First-principles data

| Formula | System | Method | Remark | Result |
|---|---|---|---|---|
| a free-standing (100) film of 3 cation layers cut from polar orthorhombic (Pca21) Hf0.5Zr0.5O2 | polar axis c, Hf and Zr in alternate planes, bare | r²SCAN+rVV10 | not checked against measurements; it may have no barrier to the lower form; only metastable; the k-mesh can miss a band edge | ionisation energy (polarization's positive face) 7.19 eV; ionisation energy (polarization's negative face) 7.32 eV; electron affinity (polarization's positive face) 3.44 eV; electron affinity (polarization's negative face) 3.57 eV; calculated band gap (counting any surface states) 3.75 eV |
| a free-standing (001) film of 6 cation layers cut from monoclinic (P21/c) ZrO2 | with 3 H2O taken up on each face per 27 Å² cell | r²SCAN+rVV10 | the same calculation in HSE06 missed its lab check; sensitive to the arrangement of H; the k-mesh can miss a band edge | ionisation energy (from the bulk band edge, mean of both faces) 6.11 eV |